Simulation summary

formula  symmetry  theory  remark  formation energy from the elements [eV per atom]
Zr3NbO8  Pmmm  r²SCAN  -  -3.4
SnHgS2  P-6m2  rev-vdW-DF2  -  -0.2
CoPd  No. 187  PET-OMat-S (machine-learned potential)  -  0.1
Ta6NbC7  No. 71  PBEsol  -  -0.7
CoNi3  Cmmm  PBEsol  -  0.0
BeSiCO  No. 38  AM05  doubtful: it includes the strain energy of another functional's geometry  -0.9
TaWMo2P4  No. 25  PBE  -  -0.7
Mg3Pd3As4  No. 215  AM05  -  -0.3